Simulation summary

compound & space group & system & theory & remark & result \\
\hline
amorphous InGaZnO_x (In/Ga/Zn molar ratio 1/1/2) & - & O atom (bonded to 1 In, 1 Ga and 1 Zn; 2.78 Å from the defect) at an O vacancy holding one H (charge +1; as H on metal; the missing O was bonded to 1 In, 1 Ga and 2 Zn; nearest metals Ga at 1.8 Å, Zn at 2.2 Å, In at 2.5 Å, Zn at 2.9 Å and Ga at 3.2 Å) & LAK on r²SCAN geometries & such values missed their lab check; a learned potential made the glass & C_Q(¹⁷O) 3.18 MHz \\
rutile GeO2 & P42/mnm & S_{O}-Va_{O} associate, at the global minimum of its migration energy profile & DFT (r2SCAN) & a rival form or path lies close; not checked against measurements & lowest principal elastic dipole moment at charge +2 and EF = Ev (positive sign: defect expands the lattice) 17.8 eV; intermediate principal component of the defect elastic dipole in charge state +2, Fermi energy at the valence-band maximum, positive for a defect that expands the host 22.7 eV; P1 in the +2 charge state for EF = Ev (elastic dipole principal values ordered P1 ≥ P2 ≥ P3, positive for dilatation of the crystal) 30.5 eV \\
diamond cubic Si & Fd-3m & Cr_{Si} & DD-RSH-CAM & may be too deep; unreliable, as a larger cell changes the relaxation energy greatly; this method missed its lab check on levels & dFC (hole capture, initial charge state -1) 0.19 eV \\
reaction 3 Ni(Me-amd)2(g) + SiHCl3(g) → Ni3Si(s) + 6 CH3NCCH2(g) + 6 HCN(g) + 8 H2(g) + 3 HCl(g) & - & Me-amd: N,N'-dimethylacetamidinate & RPBE//rev-vdW-DF2 & this method missed its lab check, putting depositions too far uphill & ZPE-uncorrected reaction energy (electronic energies only) 15.58 eV; free energy of reaction, ΔGr, at 200 °C and a partial pressure of 1 bar for each gas -0.46 eV; free energy of reaction, ΔGr, at 300 °C and a partial pressure of 1 bar for each gas -3.22 eV; free energy of reaction, ΔGr, at 400 °C and a partial pressure of 1 bar for each gas -6.00 eV \\